Relaxed structures from a DFT study of randomly placed B atoms on N sites in TiN (Fm-3m); 2.9 per 100 lattice sites, or 6% of the N sites

They can include metastable forms, forms that only their symmetry keeps from distorting, and reference structures, such as a clean host or a free molecule. Many lattices were held, and may come from another functional. Learned potentials proposed many of the starting structures, and made any amorphous part.

A periodic cell (6 B, 98 N and 104 Ti atoms), relaxed in PBEsol with the lattice free:
208
Lattice="6.3338 -8.4478 6.3308 -10.5586 -6.3329 0.0063 4.2318 -6.3361 -10.5608" pbc="T T T"
N -2.103 -12.678 -8.454
Ti 0.008 -12.669 -8.452
Ti -2.106 -10.561 -8.463
N 0.017 -10.556 -8.451
Ti 2.118 -6.34 -8.453
N 4.235 -6.343 -8.453
N -4.214 -14.787 -8.443
Ti -4.212 -12.677 -8.437
N -4.223 -10.569 -8.446
Ti 2.127 -10.558 -8.448
N 2.124 -8.45 -8.449
N -2.095 -8.437 -8.444
Ti 0.015 -8.442 -8.447
Ti 4.231 -8.447 -8.446
N -0.002 -16.906 -6.354
Ti 0.008 -14.788 -6.357
N 2.131 -14.774 -6.358
Ti 2.124 -12.665 -6.354
Ti 2.115 -4.222 -6.358
Ti -2.109 -16.908 -6.331
Ti -4.223 -14.788 -6.336
N -2.112 -14.803 -6.34
N -4.224 -12.684 -6.333
Ti -2.1 -12.692 -6.336
N 0.019 -12.674 -6.347
N 4.232 -12.674 -6.34
Ti 6.34 -12.672 -6.334
N -6.337 -10.561 -6.339
Ti -4.231 -10.572 -6.33
B -2.101 -10.561 -6.333
Ti 0.027 -10.554 -6.341
N 2.137 -10.56 -6.34
Ti 4.242 -10.563 -6.341
N 6.345 -10.565 -6.333
N -4.226 -8.46 -6.31
Ti 2.126 -8.453 -6.338
Ti -2.102 -8.43 -6.33
N 0.018 -8.436 -6.336
N 4.229 -8.449 -6.339
Ti 0.014 -6.331 -6.333
N 2.119 -6.343 -6.349
Ti 4.224 -6.34 -6.348
N -0.002 -19.037 -4.225
Ti 2.116 -19.024 -4.227
N -2.134 -16.906 -4.221
Ti -0.029 -16.935 -4.222
B 2.118 -16.894 -4.227
Ti 4.248 -16.893 -4.229
N 6.362 -16.896 -4.224
N -4.235 -14.782 -4.22
Ti -2.121 -14.789 -4.219
B 0.008 -14.787 -4.225
N 4.261 -14.774 -4.228
Ti 6.357 -14.786 -4.225
N 8.461 -14.791 -4.227
Ti 2.158 -14.745 -4.228
Ti -4.22 -12.673 -4.227
N -2.112 -12.674 -4.216
Ti 0.005 -12.656 -4.23
Ti 4.241 -12.662 -4.233
N 6.344 -12.675 -4.228
Ti 8.447 -12.684 -4.229
N 2.129 -12.646 -4.246
Ti -6.317 -10.556 -4.22
N -4.207 -10.562 -4.21
Ti -2.095 -10.558 -4.202
Ti 2.124 -10.554 -4.23
N 4.226 -10.558 -4.226
Ti 6.327 -10.561 -4.226
N 0.019 -10.542 -4.217
N 2.111 -8.458 -4.224
Ti 4.218 -8.451 -4.231
N -6.323 -8.436 -4.215
Ti -4.215 -8.449 -4.204
N -2.106 -8.436 -4.212
Ti 0.001 -8.436 -4.223
Ti 2.114 -6.353 -4.231
N -4.222 -6.341 -4.209
Ti -2.114 -6.328 -4.219
N -0.007 -6.336 -4.223
N 4.234 -6.345 -4.245
Ti -0.015 -4.222 -4.219
B 2.114 -4.222 -4.225
Ti 0.001 -19.016 -2.115
Ti -2.116 -16.893 -2.112
N -0.004 -16.905 -2.094
Ti 2.121 -16.899 -2.095
Ti -4.23 -14.78 -2.108
N -2.117 -14.783 -2.102
Ti 0.006 -14.783 -2.094
N 2.129 -14.783 -2.103
Ti 4.236 -14.777 -2.111
N 6.343 -14.783 -2.114
N -4.216 -12.669 -2.12
Ti -2.106 -12.671 -2.109
N 0 -12.663 -2.113
Ti 2.111 -12.667 -2.129
N 4.235 -12.67 -2.123
Ti 6.347 -12.673 -2.121
N 8.454 -12.674 -2.132
Ti -4.215 -10.558 -2.102
N -2.107 -10.557 -2.098
Ti 4.232 -10.563 -2.112
N 6.335 -10.559 -2.113
N -6.327 -10.548 -2.108
Ti 0.002 -10.548 -2.107
N 2.117 -10.549 -2.119
N 4.22 -8.452 -2.123
N -8.447 -8.439 -2.097
Ti -6.336 -8.44 -2.112
N -4.223 -8.446 -2.109
Ti -2.108 -8.442 -2.106
N 0.004 -8.441 -2.113
Ti 2.115 -8.443 -2.114
N -6.335 -6.329 -2.104
Ti -4.221 -6.334 -2.105
N -2.114 -6.33 -2.109
Ti -0.007 -6.338 -2.115
N 2.101 -6.337 -2.113
Ti 4.224 -6.333 -2.133
Ti -2.115 -4.222 -2.105
N -0.005 -4.224 -2.102
Ti 2.114 -4.223 -2.094
Ti 0.001 -2.109 -2.113
N -2.111 -16.884 -0.005
Ti -0.001 -16.898 0.009
N -4.217 -14.787 0.003
Ti -2.111 -14.778 0.005
N -0.007 -14.789 0.02
Ti 2.112 -14.799 0.005
N 4.235 -14.773 -0.002
Ti -4.214 -12.668 -0.002
N -2.113 -12.666 -0.001
Ti -0.011 -12.668 0.005
B 2.113 -12.668 0.001
Ti 4.243 -12.669 -0.003
N 6.346 -12.67 -0.012
Ti -2.112 -10.555 -0.001
N 4.233 -10.565 -0.001
Ti 6.341 -10.561 -0.003
Ti -6.331 -10.535 0.005
N -4.217 -10.548 -0.001
N -0.006 -10.546 -0.001
Ti 2.11 -10.539 -0.001
Ti -8.446 -8.454 0.011
Ti 4.223 -8.463 -0.004
N -6.336 -8.428 0
Ti -4.223 -8.439 -0.01
N -2.113 -8.443 -0.004
Ti -0.004 -8.437 -0.003
N 2.102 -8.434 -0.001
N -8.445 -6.351 0.007
Ti -6.334 -6.328 -0.002
N -4.229 -6.33 0.002
Ti -2.123 -6.331 0.002
N -0.02 -6.33 -0.001
Ti 2.091 -6.323 0.003
B 4.221 -6.333 -0.003
N -6.326 -4.224 -0.012
Ti -4.215 -4.223 0.009
N -2.112 -4.222 0.004
Ti -0.008 -4.222 0.004
N 2.103 -4.217 0.018
Ti -2.1 -2.113 0.002
N 0.006 -2.12 0.001
Ti -0.001 -0.018 -0.001
Ti -2.111 -16.872 2.117
Ti -4.225 -14.779 2.114
N -2.113 -14.761 2.113
Ti 0.001 -14.776 2.128
N -4.22 -12.669 2.12
Ti -2.114 -12.658 2.11
N -0.009 -12.663 2.117
Ti 2.102 -12.665 2.135
N 4.213 -12.668 2.119
N -6.339 -10.552 2.125
Ti -4.226 -10.559 2.103
N -2.111 -10.552 2.095
Ti 0.004 -10.554 2.107
Ti 4.221 -10.563 2.11
N 2.113 -10.546 2.119
N 6.326 -10.55 2.108
N 4.221 -8.455 2.118
Ti -6.335 -8.447 2.112
N -4.226 -8.446 2.093
Ti -2.112 -8.445 2.098
N 0.001 -8.444 2.109
Ti 2.112 -8.441 2.11
N -2.116 -6.333 2.106
Ti -0.006 -6.337 2.114
N 2.104 -6.335 2.121
Ti 4.226 -6.334 2.13
N 0.004 -4.225 2.113
Ti 2.108 -4.227 2.123
N -4.223 -14.785 4.223
Ti -2.113 -14.782 4.22
Ti -4.222 -12.677 4.227
N -2.113 -12.674 4.217
Ti -0.002 -12.666 4.217
N 2.107 -12.666 4.242
Ti -2.114 -10.559 4.201
N 0.007 -10.554 4.213
Ti 2.119 -10.555 4.227
N 4.228 -10.562 4.221
Ti 4.224 -8.451 4.227
Ti 0.009 -8.446 4.217
N 2.115 -8.447 4.22
N 4.223 -6.344 4.235

A periodic cell (6 B, 98 N and 104 Ti atoms), relaxed in PBEsol with the lattice free:
208
Lattice="-10.5559 0.001 -6.3265 -4.2319 8.4354 8.4499 4.2318 8.438 -8.4525" pbc="T T T"
N -6.341 8.432 -12.673
Ti -4.233 8.441 -12.663
N -6.33 6.336 -10.562
Ti -6.334 8.44 -10.561
N 0.016 8.438 -10.55
N -6.318 10.549 -10.569
Ti -4.212 10.549 -10.559
Ti -4.215 6.332 -10.54
N -8.441 8.429 -10.546
N -4.225 8.441 -10.544
Ti -2.102 8.441 -10.531
Ti -8.441 10.545 -10.542
N 2.118 8.429 -8.462
Ti -6.327 10.555 -8.456
N -6.322 12.657 -8.476
Ti -8.465 4.232 -8.445
B -6.331 4.222 -8.442
N -8.451 6.335 -8.44
Ti -6.327 6.35 -8.443
N -4.211 6.336 -8.437
Ti -2.102 6.329 -8.435
Ti -8.447 8.425 -8.438
Ti -4.22 8.44 -8.439
N -2.105 8.439 -8.42
Ti 0.01 8.436 -8.444
N -6.334 8.45 -8.449
N -8.452 10.528 -8.431
Ti -2.103 10.55 -8.441
N -4.208 10.55 -8.449
Ti -8.447 12.638 -8.446
Ti -6.331 12.695 -6.371
Ti -8.439 2.116 -6.332
N -6.329 2.111 -6.33
N -8.451 4.22 -6.322
Ti -6.33 4.212 -6.311
N -4.209 4.218 -6.32
Ti -2.105 4.215 -6.317
Ti -8.444 6.325 -6.333
N -6.333 6.319 -6.32
Ti -4.221 6.325 -6.333
N -2.109 6.327 -6.326
Ti 0.005 6.324 -6.334
N 2.112 6.307 -6.339
N -8.453 8.429 -6.326
Ti -6.331 8.421 -6.326
N -4.215 8.431 -6.326
Ti -2.108 8.437 -6.319
N -0.005 8.43 -6.334
Ti 2.104 8.413 -6.339
Ti -8.465 10.542 -6.321
B -6.335 10.549 -6.325
Ti -4.21 10.547 -6.328
N -2.106 10.547 -6.33
Ti -0.005 10.546 -6.34
B 2.119 10.545 -6.346
N -8.466 12.657 -6.332
N -4.201 12.665 -6.342
Ti -2.098 12.66 -6.336
Ti -8.445 14.77 -6.314
N -6.321 14.786 -6.341
Ti -10.541 2.111 -4.232
N -8.433 2.12 -4.22
Ti -6.321 2.136 -4.215
N -4.209 2.117 -4.22
N -10.549 4.228 -4.227
Ti -8.441 4.226 -4.209
N -6.329 4.235 -4.197
Ti -4.219 4.224 -4.213
N -2.109 4.219 -4.218
Ti 0.001 4.221 -4.226
N 2.105 4.22 -4.235
Ti -10.554 6.333 -4.229
N -8.443 6.327 -4.221
Ti -6.331 6.327 -4.211
N -4.222 6.327 -4.218
Ti -2.108 6.329 -4.223
N 0.001 6.328 -4.222
Ti 2.112 6.323 -4.224
N -10.56 8.438 -4.224
Ti -8.45 8.429 -4.214
N -6.334 8.412 -4.206
Ti -4.216 8.43 -4.219
N -2.108 8.436 -4.216
Ti 0.006 8.434 -4.227
Ti -10.569 10.543 -4.224
N -8.466 10.536 -4.204
Ti -6.333 10.501 -4.177
N -4.205 10.536 -4.209
Ti -2.106 10.543 -4.221
N -0.001 10.546 -4.217
B -6.334 12.64 -4.221
N -10.584 12.654 -4.237
Ti -8.469 12.653 -4.215
Ti -4.197 12.656 -4.219
N -2.085 12.655 -4.224
Ti 0.017 12.656 -4.227
Ti -10.567 14.764 -4.22
N -8.464 14.764 -4.199
Ti -6.332 14.761 -4.216
N -4.205 14.765 -4.223
N -6.332 2.118 -2.094
Ti -4.222 2.108 -2.11
N -2.114 2.11 -2.132
Ti -0.002 2.112 -2.117
N -12.665 4.219 -2.108
Ti -10.557 4.219 -2.123
N -8.445 4.219 -2.105
Ti -6.333 4.221 -2.093
N -4.224 4.218 -2.107
Ti -2.118 4.221 -2.118
N -0.017 4.221 -2.114
N -10.549 6.327 -2.123
Ti -8.438 6.329 -2.108
N -6.329 6.325 -2.102
Ti -4.222 6.33 -2.103
N -2.114 6.329 -2.118
Ti -0.006 6.33 -2.112
Ti -10.557 8.438 -2.12
N -8.447 8.435 -2.107
Ti -6.336 8.427 -2.094
N -4.224 8.437 -2.109
Ti -2.11 8.438 -2.114
N 0.001 8.436 -2.115
N -10.562 10.54 -2.115
Ti -8.451 10.54 -2.099
N -6.336 10.535 -2.075
Ti -4.221 10.543 -2.103
N -2.114 10.546 -2.114
Ti -0.004 10.542 -2.107
N -0.005 12.648 -2.121
Ti -10.565 12.656 -2.122
N -8.449 12.654 -2.102
Ti -6.333 12.651 -2.086
N -4.217 12.653 -2.101
Ti -2.113 12.653 -2.113
N -6.34 14.764 -2.088
Ti -4.234 14.764 -2.11
N -2.131 14.764 -2.116
Ti -0.017 14.766 -2.115
Ti -0.004 0.003 -0.003
N -4.232 2.109 -0.004
Ti -2.115 2.107 -0.023
N 0.007 2.11 -0.017
Ti -8.439 4.22 -0.002
N -6.33 4.219 0.013
Ti -4.222 4.219 0
N -2.114 4.226 -0.014
Ti -0.004 4.219 -0.002
B -12.673 6.33 0.006
Ti -10.54 6.325 -0.003
N -8.427 6.327 0.008
Ti -6.325 6.326 0.005
N -4.218 6.327 0.002
Ti -2.112 6.332 -0.012
N -0.002 6.327 -0.008
N -10.551 8.428 -0.017
Ti -8.441 8.432 -0.001
N -6.33 8.435 0.012
Ti -4.221 8.434 -0.001
N -2.116 8.439 -0.006
Ti -0.006 8.434 -0.004
Ti -12.678 8.458 0.001
Ti -10.558 10.53 0.004
N -8.44 10.539 0.01
Ti -6.332 10.542 0.021
N -4.229 10.545 0.005
Ti -2.126 10.546 -0.001
N -0.022 10.546 -0.005
N -12.68 10.56 0.008
Ti -8.433 12.657 0.011
N -6.319 12.653 0.03
Ti -4.212 12.657 0.004
N -2.115 12.653 -0.003
Ti -0.013 12.655 -0.015
N -4.23 14.763 0.003
Ti -2.125 14.761 -0.002
N -0.012 14.765 0.001
N -4.226 4.226 2.113
Ti -2.116 4.24 2.106
Ti -8.445 6.331 2.12
N -6.334 6.329 2.117
Ti -4.223 6.334 2.107
N -2.109 6.349 2.085
N -12.686 8.448 2.119
Ti -10.562 8.447 2.098
N -8.438 8.439 2.11
Ti -6.33 8.437 2.118
N -4.222 8.438 2.113
Ti -2.116 8.449 2.107
Ti -8.451 10.546 2.119
N -6.337 10.545 2.119
Ti -4.224 10.544 2.116
N -2.117 10.547 2.109
Ti -2.131 12.644 2.109
N -4.234 12.653 2.116
Ti -6.334 6.327 4.227
N -4.229 6.327 4.215
Ti -2.117 6.329 4.199
B -10.563 8.447 4.236
Ti -8.427 8.436 4.232
N -6.316 8.436 4.225
Ti -4.214 8.437 4.224
N -2.109 8.446 4.212
Ti -6.335 10.547 4.216
N -4.226 10.546 4.224
Ti -2.119 10.552 4.222
Ti -6.344 8.434 6.332
N -4.237 8.443 6.335

A periodic cell (6 B, 98 N and 104 Ti atoms), relaxed in PBEsol with the lattice free:
208
Lattice="-0.0001 -8.4497 8.4508 -4.2325 8.4544 8.4556 -12.6538 -2.1028 -2.1028" pbc="T T T"
Ti -12.651 -2.103 -2.093
Ti -12.645 -4.211 0.008
N -12.652 -2.097 0.018
Ti -10.543 -2.105 0.007
N -8.435 -2.113 0.001
Ti -12.645 0.014 0.018
N -10.542 0.007 0.01
Ti -8.439 -0.002 0.002
N -6.328 -0.015 0.001
Ti -4.218 -0.004 -0.002
N -2.105 0.005 0.02
N -12.633 -4.2 2.117
Ti -10.531 -4.215 2.121
N -8.431 -4.222 2.112
Ti -12.645 -2.094 2.126
N -10.543 -2.104 2.12
Ti -8.446 -2.11 2.114
N -6.337 -2.118 2.098
Ti -4.217 -2.113 2.089
N -2.097 -2.1 2.115
N -12.64 0.017 2.129
Ti -10.537 0.008 2.121
N -8.433 0 2.115
Ti -6.328 -0.016 2.117
N -4.218 0.001 2.097
Ti -2.112 0.003 2.13
Ti -12.65 2.123 2.139
N -10.548 2.12 2.125
Ti -8.449 2.11 2.115
N -6.343 2.085 2.116
B -12.651 -6.324 4.238
Ti -10.523 -6.327 4.237
N -8.422 -6.335 4.229
Ti -12.648 -4.192 4.239
N -10.539 -4.207 4.232
Ti -8.441 -4.223 4.223
N -6.339 -4.235 4.208
Ti -4.223 -4.247 4.224
N -2.106 -4.214 4.22
N -12.665 -2.082 4.238
Ti -10.563 -2.098 4.233
N -8.46 -2.111 4.225
Ti -6.355 -2.114 4.21
B -4.221 -2.119 4.224
Ti -2.088 -2.1 4.229
Ti -12.652 0.026 4.238
N -10.555 0.009 4.234
Ti -8.455 0.006 4.23
N -6.353 -0.003 4.22
Ti -4.221 0.001 4.228
N -2.093 0.009 4.236
Ti -14.77 2.125 4.243
N -12.671 2.13 4.244
Ti -10.571 2.116 4.231
N -8.466 2.116 4.23
Ti -6.357 2.102 4.235
B -4.222 2.122 4.231
Ti -2.09 2.12 4.23
N -14.775 4.238 4.244
Ti -12.666 4.233 4.236
N -10.561 4.229 4.237
Ti -8.456 4.225 4.237
N -14.761 0.018 4.251
N -6.349 4.206 4.261
Ti -10.544 -8.441 6.347
N -8.439 -8.445 6.342
Ti -8.431 -6.328 6.347
N -6.33 -6.347 6.33
Ti -4.227 -6.342 6.327
N -2.117 -6.336 6.349
Ti -10.556 -4.218 6.346
N -8.454 -4.218 6.335
Ti -6.342 -4.219 6.323
N -4.227 -4.233 6.339
Ti -2.124 -4.214 6.342
Ti -12.659 -2.091 6.35
N -10.555 -2.102 6.344
Ti -8.45 -2.11 6.338
N -6.348 -2.098 6.321
N -2.111 -2.096 6.35
Ti -10.559 0.009 6.347
N -8.448 0.004 6.338
Ti -6.333 0.011 6.324
Ti -2.114 0.009 6.339
Ti -12.663 2.119 6.346
N -10.559 2.121 6.345
Ti -8.456 2.114 6.343
N -6.349 2.116 6.35
N -12.669 4.234 6.348
N -8.451 4.228 6.343
Ti -12.669 6.348 6.348
N -10.56 6.338 6.342
N -12.65 -8.447 6.361
Ti -12.644 -6.328 6.369
N -10.533 -6.33 6.356
N -12.655 -4.202 6.362
Ti -4.228 -2.112 6.357
Ti -14.771 0.016 6.361
N -12.666 0.016 6.352
N -4.223 0.005 6.358
N -14.774 2.13 6.353
Ti -4.225 2.123 6.368
Ti -14.775 4.241 6.355
Ti -10.562 4.235 6.352
Ti -6.336 4.222 6.364
N -4.226 4.236 6.352
N -6.34 6.331 6.37
Ti -4.228 6.338 6.351
N -14.776 6.351 6.354
N -4.209 -6.343 8.436
N -8.468 -2.097 8.447
Ti -6.337 -2.068 8.424
Ti -8.451 0.01 8.447
N -6.338 0.036 8.425
Ti -8.45 4.228 8.448
N -8.45 6.34 8.439
Ti -6.329 -6.352 8.451
N -12.654 -6.324 8.482
Ti -10.557 -6.329 8.467
N -8.447 -6.342 8.457
Ti -2.102 -6.331 8.456
N -14.757 -4.209 8.469
Ti -12.657 -4.213 8.47
N -10.562 -4.216 8.46
Ti -8.464 -4.219 8.457
B -6.336 -4.219 8.456
Ti -4.205 -4.22 8.455
N -2.101 -4.221 8.464
Ti -14.757 -2.095 8.465
N -12.664 -2.098 8.465
Ti -10.571 -2.103 8.457
N -4.202 -2.096 8.465
Ti -2.101 -2.106 8.463
N -14.774 0.02 8.469
Ti -12.665 0.013 8.462
N -10.557 0.01 8.456
Ti -4.222 0.011 8.459
N -2.116 0.007 8.453
Ti -14.773 2.128 8.457
N -12.665 2.124 8.459
Ti -10.557 2.122 8.458
N -8.449 2.121 8.456
Ti -6.338 2.135 8.455
N -4.225 2.123 8.474
N -14.772 4.239 8.465
Ti -12.667 4.236 8.461
N -10.558 4.225 8.45
N -6.339 4.238 8.463
Ti -4.228 4.236 8.455
Ti -10.559 6.33 8.451
Ti -6.338 6.343 8.469
N -4.228 6.345 8.459
Ti -4.22 -6.334 10.545
Ti -6.338 0.042 10.532
N -14.759 -6.314 10.585
N -2.099 -6.333 10.562
Ti -6.334 -4.256 10.607
Ti -14.759 -4.205 10.577
N -12.663 -4.211 10.581
Ti -10.567 -4.217 10.571
N -8.465 -4.23 10.58
N -4.202 -4.218 10.573
Ti -2.099 -4.219 10.575
N -14.763 -2.093 10.583
Ti -12.665 -2.097 10.576
N -10.57 -2.106 10.571
Ti -8.466 -2.107 10.571
B -6.337 -2.108 10.569
Ti -4.205 -2.104 10.58
Ti -14.766 0.015 10.576
N -12.669 0.012 10.575
Ti -10.57 0.004 10.565
N -8.469 0.01 10.556
N -4.207 0.019 10.565
Ti -16.88 2.133 10.561
N -14.764 2.13 10.569
Ti -12.663 2.123 10.572
N -10.556 2.119 10.566
Ti -8.452 2.115 10.571
N -6.338 2.148 10.562
Ti -4.227 2.127 10.579
Ti -10.561 4.234 10.554
N -8.45 4.222 10.557
Ti -6.34 4.25 10.564
N -4.228 4.238 10.559
Ti -4.224 -4.199 12.687
Ti -14.768 -2.104 12.695
N -12.672 -2.104 12.687
Ti -10.572 -2.106 12.686
N -8.47 -2.124 12.686
Ti -6.339 -2.146 12.719
N -4.206 -2.102 12.697
N -14.772 0.007 12.691
Ti -12.676 0.009 12.69
N -10.576 0.003 12.679
Ti -8.47 -0.007 12.684
B -6.339 0.003 12.681
Ti -4.21 0.012 12.682
Ti -10.555 2.112 12.677
N -8.456 2.108 12.676
Ti -6.342 2.133 12.684
N -4.22 2.123 12.679
Ti -8.452 -2.107 14.786
Ti -10.567 -0.006 14.795
N -8.459 0 14.799
Ti -6.34 0 14.814
N -4.222 -0.008 14.806
Ti -4.229 2.1 14.792
